Calculated properties

Task: estimate the r2SCAN+rVV10, harmonic result for Nb3Te4 in P63/m (element: Te).
Answer: RMS displacement of Te along one axis at 298 K (r2SCAN+rVV10) 0.081 Å

Q: What does r2SCAN+rVV10 give for vacancy-ordered double perovskite Cl6Cs2Te?
A: The mass density is 3.60 g/cm³, the decomposition energy ΔEd (compound minus competing phases) is -107 meV/atom and the atomization energy per atom is 2.94 eV atom⁻¹.
In the lab, Cl6Cs2Te (Fm-3m) shows a density of 3.5 g/cm³ (K2PtCl6 type, 298 K, pycnometry in CCl4).